DFT results

an unsupported 7-cation-layer HfO2 (110) slab cleaved from the cubic Fm-3m phase (bare, held to its symmetry) was studied in r²SCAN+rVV10 (remark: this method missed its lab check; keeps its phase only while its symmetry is held), where its percent change in the distance between cation planes 1 and 2 with respect to the bulk (counting inward from each surface and averaging the two) equals -21.8 %, its percent change in the distance between cation planes 2 and 3 with respect to the bulk (counting inward from each surface and averaging the two) equals 12.7 % and its percent change in the distance between cation planes 3 and 4 with respect to the bulk (counting inward from each surface and averaging the two) equals -3.0 %. a free-standing (111) film of 3 cation layers cut from non-polar orthorhombic (Pbcn) Hf0.5Zr0.5O2 (indexed on a 4.9 × 5.7 × 5.2 Å cell, Hf and Zr in alternate planes, bare) was studied in r²SCAN+rVV10 (remark: this method missed its lab check; it may have no barrier to the lower form; only metastable), where its deviation of the cation interplanar spacing d_1,2 from its bulk value (planes indexed from the higher-vacuum-level surface) equals -0.3 % and its deviation of the cation interplanar spacing d_2,3 from its bulk value (planes indexed from the higher-vacuum-level surface) equals -0.2 %. Within r²SCAN+rVV10, a polar o-phase (Pca21) ZrO2 (010) film with 3 layers of metal ions and vacuum on both sides (polar axis c, bare) (remark: this method missed its lab check; it may have no barrier to the lower form; only metastable) is found to have a deviation of the cation interplanar spacing d_1,2 from its bulk value (planes indexed from the higher-vacuum-level surface) of -1.6 % and a deviation of the cation interplanar spacing d_2,3 from its bulk value (planes indexed from the higher-vacuum-level surface) of -1.6 %.